r2SCAN gives La$_5$LuIn$_2$N$_2$ (space group I4/mmm) a computed band gap of 0.0 eV.
HISS gives VSb$_4$ (space group C2/c) (remark: doubtful: it relaxed to a cell whose proportions differ from the given one's by over 8%) a computed band gap of 0.4 eV.
HSE06 predicts that ordered Ba$_{0.5}$Ca$_{0.5}$Te (space group R-3m) has a computed band gap of 2.2 eV.
r²SCAN+D3(BJ) predicts that MgLa$_2$N$_2$ (space group I4/mmm) has a computed band gap of 0.0 eV.
PBEsol gives MgBiSe2Br (space group C2/m) a computed band gap of 1.7 eV.
LDA predicts that CaPtPb$_2$O$_6$ (space group Cmmm) (+4.5% axial strain in the [100] direction) has a computed band gap of 0.0 eV.
HSE06 predicts that Nb$_4$Pt (space group Fmmm) has a computed band gap of 0.0 eV.
HSE06 predicts that MgLaRu$_2$Ge$_2$ (space group P4mm) has a computed band gap of 0.0 eV.